Simulation summary

orthorhombic Sr$_{2}$Al$_{2}$O$_{5}$ (space group No. 46) by r2SCAN with HSE06 band edges => n-type doping limit below the CBM 0.79 eV
monoclinic C$_{6}$H$_{4}$N$_{4}$O$_{3}$Zn (space group No. 14) by r2SCAN+rVV10 with HSE06 band edges => n-type doping limit below the CBM 1.97 eV
monoclinic Ag$_{4}$P$_{2}$S$_{7}$ (space group No. 15) by r2SCAN with HSE06 band edges => n-type doping limit below the CBM 1.74 eV
zinc-blende AlSb by r2SCAN+rVV10 with HSE06 band edges => n-type doping limit below the CBM 0.00 eV
monoclinic ZnAu$_{2}$F$_{8}$ (space group No. 14) by r2SCAN with HSE06 band edges (remark: only lower bounds) => n-type doping limit below the CBM 0.10 eV
SrPTe3 (space group P21/c) by r2SCAN+rVV10 with HSE06 band edges => n-type doping limit below the CBM 0.30 eV
monoclinic Pb$_{3}$ZrTi$_{2}$O$_{9}$ (space group No. 8) by r2SCAN with HSE06 band edges (remark: only lower bounds) => n-type doping limit below the CBM 0.97 eV
SrSb2F12 (space group P-1) by r2SCAN+rVV10 with HSE06 band edges (remark: only lower bounds) => n-type doping limit below the CBM 1.43 eV